| Compound | Symmetry | Case | Method | Mean Co–neighbor distance (8 nearest neighbors) [Å] | Mean Ir–neighbor distance (8 nearest neighbors) [Å] |
|---|---|---|---|---|---|
| V₂CoIrNi₂Si₆ | Pc | (2+2) SL | HSE06 | 2.318 | 2.427 |